Calculated properties

DFT-PBEsol gives a 2D sheet of germanium selenide a length of lattice vector a of 3.945 Å, a b of 4.063 Å, an avg. NN distance rNN of 2.503 Å, an out-of-plane distance between the outermost atoms of 2.643 Å, a distance from germanium to the closest atom in its first coordination shell of 2.503 Å and a longest Ge–neighbour distance in the first coordination sphere of 2.667 Å.